With rev-vdW-DF2, we obtain for the conversion of cyclo[CH(SiH2)CHCHCHCH](ads) to Cp(ads) and SiH2(ads) on HfSi(210) terminated by silicon (cell setting b < c < a) a transition-state Si–C bond length for the bond being broken of 2.73 Å, an imaginary frequency of the transition state (magnitude, rigid slab) of 81 cm-1, a net charge on the adsorbate at the saddle point (Bader partitioning) of -0.81 e and a ZPE correction to the forward barrier of 0.00 eV.